Computed values

Task: estimate the HSEsol result for Au3Cu in R-3m.
Answer: density of states within about 0.2 eV of the Fermi energy 0.234 states/eV per atom and Fermi-surface average of vF 14.50 10⁵ m/s

Q: What does DFT-r2SCAN give for the point defect Ru_Cr (12-fold site) in A15 Cr (substitution level 1/32)?
A: The substitution energy is -0.05 eV.

Task: estimate the DFT-PBEsol result for IrIn2BiO8 in Cmmm, #65 (remark: not the ground state; without LO-TO splitting).
Answer: highest optical phonon frequency at Γ 726 cm^-1

Task: estimate the DFT-r2SCAN result for WNi9Sn2 in P4/mmm, #123.
Answer: lattice parameter a 3.659 Å and unit cell dimension c 10.98 Å

Q: What does DFT-r2SCAN give for Y substituting for V in α-V2O5 in Pmmn (1 in 8) (remark: doubtful)?
A: The calculated largest energy gap near the Fermi level is 1.589 eV and the calculated energy separation between the highest filled and lowest empty states is 1.589 eV.
In the lab, undoped V2O5 (orthorhombic, Pmmn) shows an optical gap of 2.2 eV (single crystal, optical absorption edge).

Task: estimate the HISS+SOC result for the (11-20) surface plane of CsBr3 in R-3m, #166 (16.0 Å slab).
Answer: calculated band gap Eg 3.48 eV

Task: estimate the DFT-r2SCAN result for the (100) surface of CsKS in P4/nmm (12.6 Å film).
Answer: valence band maximum below the vacuum level 3.10 eV

Task: estimate the PET-OMat-S (machine-learned potential) result for BaAl2Sn2 in I4/mmm, #139.
Answer: frequency of the lowest Γ-point optical mode (negative values denote imaginary frequencies) 39.83 cm^-1

Q: What does DFT-r2SCAN give for MgSnF6 in P4/mmm?
A: The average volume per atom is 16.0 Å3/atom.

Task: estimate the vdW-DF3-opt1 result for BaCaTa2O6 in P4/mmm, #123.
Answer: density of states within about 0.4 eV of the Fermi energy 0.247 states/eV per atom

Task: estimate the DFT-r2SCAN result for the neutral point defect V_Mg in MgFe3C in Pm-3m, #221 (35-atom cell, chemical potentials of the pure elements) (remark: doubtful).
Answer: ΔEf 2.00 eV

Q: What does DFT-r2SCAN give for Hf5In3 in P63/mcm, #193?
A: The lattice parameter a is 8.406 Å and the unit cell dimension c is 5.776 Å.

Task: estimate the HSE12s result for the (11-20) surface plane of HgZn3STe3 in P3m1, #156 (6.4 Å slab).
Answer: calculated band gap Eg 2.48 eV

Task: estimate the DFT-PBEsol result for the neutral point defect V_C in LaScC in Pmmn, #59 (36-atom host supercell) (remark: doubtful: the average over energy may be far from the value at the Fermi level itself, and can even change the other way).
Answer: density of states within about 0.4 eV of the Fermi energy 1.003 states/eV per atom

Task: estimate the DFT (LDA) result for the (001) surface of Hf4S in P2/c (8.6 Å film).
Answer: density of states within about 0.2 eV of the Fermi energy 1.214 states/eV per atom

Q: What does HISS give for the (100) surface of Sr2TiPtO6 in I4/m (11.0 Å film)?
A: The valence band maximum below the vacuum level is 7.17 eV.

Q: What does DFT-r2SCAN give for the point defect Cd_Ga in Gd3GaO in C222, #21 (substitution level 1/6)?
A: The density of states within about 0.4 eV of the Fermi energy is 0.509 states/eV per atom, the spin polarisation near the Fermi level is 0.86 %, the M_tot per cell is 0.236 μ_B and the largest local spin magnetic moment μ_spin is 7.101 μ_B.

Q: What does PBEsol+DMFT give for Sr2LaFe3O9 in P-3m1, #164?
A: The largest paramagnetic-state d-shell local moment at long times is 3.990 μ_B and the largest equal-time local magnetic moment of any d shell is 4.115 μ_B.

Task: estimate the EV93 result for the point defect Na_Si (site 1 of 2) in orthorhombic FeSi2 (substitution level 1/16) (remark: doubtful).
Answer: M_tot per cell 0.915 μ_B and largest local spin magnetic moment μ_spin 0.305 μ_B

Q: What does DFT-HSE06 give for Ca2Ag3AuGe2S4Se4 in P2?
A: The E_form is -0.74 eV/atom.

Q: What does TM give for a (110)-cut slab of MoP (thickness of about 8 Å, with substitution of the outermost P by As)?
A: The workfunction is 4.40 eV.

Task: estimate the DFT-r2SCAN result for Y2Sc3AlN6 in C2.
Answer: lattice parameter a 5.632 Å, lattice constant b 9.746 Å and unit cell dimension c 5.605 Å

Q: What does LAK give for Ti2AlC MAX phase in P63/mmc, #194?
A: The density of states within about 0.4 eV of the Fermi energy is 0.347 states/eV per atom.

Task: estimate the DFT-HSE06 result for the (111) surface plane of Zr3Sn in Pm-3m, #221 (7.6 Å slab).
Answer: workfunction 4.02 eV

Task: estimate the M06 result for the neutral point defect P_Al (next to 3 As and 1 P) in Al6PAs5 in C222, #21 (48-atom host supercell) (remark: doubtful).
Answer: calculated largest energy gap near the Fermi level 1.582 eV

Task: estimate the DFT-HSE06 result for the neutral point defect V_As (site 1 of 3) in In6PAs5 in R3, #146 (24-atom cell, chemical potentials of the pure elements) (remark: doubtful: it includes the strain energy of another functional's geometry).
Answer: ΔEf 3.04 eV

Task: estimate the DFT-r2SCAN result for Ni5Al3 in Pbam, #55.
Answer: average volume per atom 11.3 Å3/atom

Task: estimate the DFT-PBEsol result for CoNi2Cu2 in P-3m1, #164.
Answer: frequency of the lowest Γ-point optical mode (negative values denote imaginary frequencies) 80.56 cm^-1

Task: estimate the r2SCAN+rVV10 result for a neutral Zn vacancy (next to 3 S and 1 Se) in CdZn3S3Se in Pma2 (32-atom cell) (remark: doubtful: the moment doesn't fit the electron count, so bands are partly filled on this k-mesh).
Answer: M_tot per cell 0.889 μ_B and largest local spin magnetic moment μ_spin 0.233 μ_B

Q: What does DFT-PBEsol give for the (010) surface plane of Ba2BiNbO6 in C2/m, #12 (9.0 Å slab)?
A: The surface formation energy is 0.83 J m-2.

Task: estimate the DFT-r2SCAN result for a neutral B interstitial in CaLaAuGe in F-43m (32-atom cell).
Answer: density of states within about 0.4 eV of the Fermi energy 0.349 states/eV per atom

Q: What does MACE-MPA-0 (machine-learned potential) give for the point defect Zr_Ti in TiMoCu in P4/nmm, #129 (substitution level 1/8)?
A: The substitution energy is 0.24 eV.